{"compound": "InPd6Gd2", "space_group": "P-3m1", "system": "uniaxial strain ∥ [0001]: +1.5%, transverse dimensions constant", "method": "r²SCAN", "net spin moment [Bohr magnetons per atom]": 1.6}
{"compound": "CrAgBaTe3", "space_group": "P21/m", "system": "alternating spin-up and spin-down (010) planes", "method": "HSE", "net spin moment [Bohr magnetons per atom]": 0.0}
{"compound": "VTe2", "space_group": "P63mc", "system": "pressure: 2 GPa", "method": "HSE", "remark": "doubtful", "net spin moment [Bohr magnetons per atom]": 0.5}
{"compound": "FeMnGe", "space_group": "Pmmn", "system": "pressure: 2 GPa", "method": "LDA", "net spin moment [Bohr magnetons per atom]": 1.6}
{"compound": "RhPd3", "space_group": "Pmmn", "method": "GGA-PBEsol", "remark": "doubtful", "net spin moment [Bohr magnetons per atom]": 0.5}
{"compound": "Fe5B2Pb", "space_group": "I4/mcm", "method": "GGA-PBEsol", "net spin moment [Bohr magnetons per atom]": 1.1}
{"compound": "Pt2FeTi", "space_group": "I4/mmm", "method": "GGA-PBEsol", "net spin moment [Bohr magnetons per atom]": 0.6}
{"compound": "TiCo4Pt", "space_group": "F-43m", "system": "-1.5% biaxial strain in the (111) plane, other dimensions held", "method": "HSE", "net spin moment [Bohr magnetons per atom]": 1.2}
{"compound": "Co4W4Ta", "space_group": "I4/mmm", "system": "lattice parameters set to TaW4Mo4 values", "method": "r²SCAN", "net spin moment [Bohr magnetons per atom]": 0.9}
{"compound": "C8H32B6CrO2", "space_group": "P21/c", "system": "pressure: 6 GPa", "method": "rVV10", "remark": "not the ground state; doubtful: a reported test of magnetic order or of stability may not show what is said of it", "net spin moment [Bohr magnetons per atom]": 0.0}
{"compound": "MnSO4", "space_group": "Cmcm", "system": "(001) biaxial strain, ε_∥ = -3.6%, ε_⊥ = 0", "method": "GGA-PBEsol", "net spin moment [Bohr magnetons per atom]": 0.8}
{"compound": "NaUO3", "space_group": "Pm-3m", "method": "TM", "net spin moment [Bohr magnetons per atom]": 0.2}
{"compound": "NiMnSeS3", "space_group": "Cm", "method": "TASK", "net spin moment [Bohr magnetons per atom]": 0.5}
{"compound": "InPt2U", "space_group": "I4/mmm", "system": "(001) biaxial strain, ε = +1%", "method": "HISS", "net spin moment [Bohr magnetons per atom]": 0.0}
{"compound": "Ni3Pt5", "space_group": "Cmmm", "system": "alternating spin-up and spin-down (100) planes", "method": "GGA-PBEsol", "net spin moment [Bohr magnetons per atom]": 0.0}
{"compound": "Ga2MnBa2O6", "space_group": "R-3m", "method": "LDA", "net spin moment [Bohr magnetons per atom]": 0.3}
{"compound": "NiCoCl6", "space_group": "P-31m", "system": "uniaxial strain ε = +2% along [0001]", "method": "LDA", "net spin moment [Bohr magnetons per atom]": 0.1}
{"compound": "FeMg2PN4", "space_group": "Fmm2", "method": "MS-B86bl", "net spin moment [Bohr magnetons per atom]": 0.0}
{"compound": "Al4CuMn3", "space_group": "Pmmm", "system": "(001) biaxial strain, ε = +1.2%", "method": "BLYP", "net spin moment [Bohr magnetons per atom]": 0.7}
{"compound": "MnK2GeF6", "space_group": "R-3", "system": "(0001) biaxial strain, ε = -2%", "method": "HSE", "net spin moment [Bohr magnetons per atom]": 0.5}
{"compound": "Mn4Ru8SbAs3", "space_group": "Pm-3m", "system": "-2.25% uniaxial strain along [001]", "method": "r²SCAN", "net spin moment [Bohr magnetons per atom]": 1.0}
{"compound": "FeCaO2", "space_group": "P4/mmm", "method": "r²SCAN", "net spin moment [Bohr magnetons per atom]": 0.9}
{"compound": "Fe5RhNi2", "space_group": "I4/mmm", "method": "GGA-PBEsol", "net spin moment [Bohr magnetons per atom]": 1.7}
{"compound": "FePd4Ni4", "space_group": "I4/mmm", "system": "+3% biaxial strain in the (110) plane, other dimensions held", "method": "GGA-PBEsol", "net spin moment [Bohr magnetons per atom]": 0.8}